- BiAgSCl2 [Cmcm]: r2SCAN formation energy from the elements -0.8 eV/atom
- MgB [P63/mmc]: r2SCAN formation energy from the elements -0.1 eV/atom
- CsBi2ClF6 [P-3m1]: r²SCAN+rVV10 formation energy from the elements -2.6 eV/atom
- GaCuGe2P4 [I-42m]: r2SCAN formation energy from the elements -0.2 eV/atom
- TcRh2 [P-6m2]: PBEsol formation energy from the elements -0.1 eV/atom
- zinc-blende ZnSe [F-43m]: HSE06 formation energy from the elements -0.9 eV/atom; vs experiment: formation enthalpy = -163 kJ/mol (298 K)
- α-ZrNI [Pmmn]: vdW-DF-cx formation energy from the elements -1.5 eV/atom
- AgBr [P4/nmm]: vdW-DF-cx formation energy from the elements -0.2 eV/atom; vs experiment: AgBr (Fm-3m): formation enthalpy = -100.4 kJ/mol (298.15 K)